Computed values

HSE predicts that a single Ge vacancy in the near-interface region of GeO<sub>2</sub> on (001)-oriented Ge (Ge side of interface 1, 3.5 Å in, site bound to 4 Ge) (remark: one site in one model; shallow levels aren't counted; a nearby site is lower; a lower state of another sort isn't counted) has a most stable defect charge state with the Fermi energy at the top of the germanium valence band of -1 e and an equilibrium defect charge for the Fermi level at E<sub>C</sub> of Ge of -2 e.